Formula & Space group & Case & Method & Remark & Result & experimental value \\
\hline
AgSnTlS3 & Cmcm & +0.8% biaxial strain in the (001) plane & r2SCAN & - & strong-absorption onset (α = 10 μm⁻¹) 1.808 eV; reflectance at 589 nm 35.62 %; index of refraction n for 589 nm light 3.865; index of refraction n for 193 nm light 1.442; 193 nm extinction coefficient 1.657 & - \\
Y6ScInN8 & C2/m & +2% biaxial strain in the (001) plane, other dimensions held & PBEsol & - & energy relative to the unstrained structure 13.70 meV/atom; mean in-plane normal stress in the tension-positive convention 7.854 GPa & - \\
manganese tetraboride & Immm & -1.2% biaxial strain in the (100) plane & v2-sregTM & - & near-Fermi-level density of states (DOS, window half-width ≈ 0.2 eV) 0.115 states/eV per atom; electron spin polarization in an energy window around EF -23.97 %; maximum atom-resolved spin moment 0.614 Bohr magnetons & - \\
caesium dichlorobromide & P63/mmc & +2% biaxial strain in the (0001) plane & vdW-DF & - & volume per atom 52.4 Å³/atom & - \\
tantala & C2/m & at 6 GPa & TPSSh & - & computed band gap 3.07 eV & Ta2O5 (phase not stated) at ambient pressure: band gap = 4.0 eV (approximate) \\
Mg2Cd3AuCu2 & C222 & - & rSCAN & - & near-Fermi-level density of states (DOS, window half-width ≈ 0.2 eV) 0.226 states/eV per atom & - \\
Mg8S3Se4Te & P4/mmm & - & PET-OMat-S (machine-learned potential) & - & ΔHf -1.21 eV/atom & - \\
Fe5Pt6Co & Cmmm & - & r2SCAN & - & ΔHf -0.33 eV/atom & - \\
Ba2HfBiO6 & P-1 & - & r2SCAN & - & lattice parameter a 6.019 Å; unit-cell edge length b 6.021 Å; c-axis length 6.039 Å; density 8.088 g cm⁻³; ⟨dNN⟩ 2.224 Å; shortest O–X distance (X in the first shell) 2.069 Å & - \\
YNaSn2S4 & P2/m & on the lattice of YAgSn2S4 & PBEsol & - & computed band gap 0.50 eV & - \\
RuIr4Si5 & Cmmm & - & r2SCAN & doubtful: it includes the strain energy of another functional's geometry & ΔHf -0.35 eV/atom & - \\
Rb2SbSeCl5 & I4mm & +1.12% shear strain between [110] and [001] & TPSSh & - & computed band gap 1.09 eV & - \\
La2CuIrAs2O2 & P-4m2 & -4.5% biaxial strain in the (001) plane & MACE-MPA-0 (machine-learned potential) & - & volume per atom 17.6 Å³/atom & - \\
As5P3 & P1 & P1 order with 58% unlike pairs & rVV10 & - & ΔHf 0.04 eV/atom & - \\
FeCo2Pd & P3m1 & - & PBEsol & - & near-Fermi-level density of states (DOS, window half-width ≈ 0.2 eV) 0.980 states/eV per atom; mean Fermi speed 2.927 10⁵ m/s; electron spin polarization in an energy window around EF -66.14 %; maximum atom-resolved spin moment 2.657 Bohr magnetons; E_MAE (easy axis > 0) 0.060 meV/atom; magnetocrystalline anisotropy energy density (positive for an easy axis) 0.811 MJ/m³ & - \\
SrAgCl6 & R-3m & - & v2-sregTM & - & near-Fermi-level density of states (DOS, window half-width ≈ 0.2 eV) 0.277 states/eV per atom & - \\
CaPd4O8 & R-3m & -1.5% biaxial strain in the (0001) plane & MACE-MPA-0 (machine-learned potential) & - & energy relative to the unstrained structure 4.937 meV/atom; mean in-plane normal stress in the tension-positive convention -3.655 GPa & - \\
LaHBrI & P-3m1 & - & LDA & - & volume per atom 25.8 Å³/atom & - \\
BaCa3Ge4O12 & Pm & -3.6% biaxial strain in the (100) plane, other dimensions held & LC-ωPBE & - & computed band gap 9.60 eV & - \\
LuAlTa2N4O2 & Fmm2 & - & MACE-MPA-0+D3(BJ) (machine-learned potential) & - & min. optical phonon freq. at Γ (imag. as negative) -291.9 cm⁻¹ & - \\
Sn2PtSe6 & C2/m & +2% biaxial strain in the (001) plane & HSEsol & - & computed band gap 0.84 eV & - \\
Mn4AuC2As & P-6m2 & - & PET-OMat-S (machine-learned potential) & - & min. optical phonon freq. at Γ (imag. as negative) 57.36 cm⁻¹ & - \\
CsRb3Cu2Sn2 & Pm & +1% biaxial strain in the (010) plane & N12 & - & near-Fermi-level density of states (DOS, window half-width ≈ 0.2 eV) 0.725 states/eV per atom & - \\
ordered PbS0.5Te0.5 & Cmmm & - & r2SCAN & - & energy relative to the I41/amd ordering -25.06 meV/atom & - \\